First-principles data

formula; system; functional; remark; quadrupole coupling C_Q of ¹¹⁵In [MHz]
non-crystalline InGaZnO4 formed by cooling at 3 kelvin per picosecond; "In atom (bonded to 5 O; 2.78 Å from the defect) at an O vacancy (charge +2; the missing O was bonded to 2 In, 1 Ga and 1 Zn; nearest metals Zn at 2.0 Å, In at 2.4 Å, Ga at 2.6 Å, In at 2.8 Å and Zn at 3.2 Å)"; LAK on r²SCAN geometries; "such values missed their lab check, which had only other elements; a learned potential made the glass; the sign means little, as η is near 1"; -252